Calculated properties

compound & symmetry & case & method & ¹¹B nuclear quadrupole coupling eQV_zz/h [MHz] & asymmetry parameter η & spin density integrated over the atom's Voronoi cell [electrons] & spin-up minus spin-down s occupation in the atom's PAW sphere [electrons] & site-projected net spin of p character (PAW sphere) [electrons] \\
\hline
cubic BN & F$\bar{4}$3m & C dopant on a B site next to a B vacancy defect, charge -1, spin 1/2, about Cs symmetry, nucleus: B with 4 N at 1.51 to 1.59 Å, 1.51 Å from the atom with the most spin & DFT-HSE06 & 0.48 & 0.70 & -0.008 & -0.004 & -0.014 \\